Computed values

Ir2Mo2Si3Ge (space group P4mm) | DFT-r2SCAN (remark: doubtful: a label or description may not fit the structure that was computed) | mean radius of the first coordination shell around the iridium site: 2.737 angstrom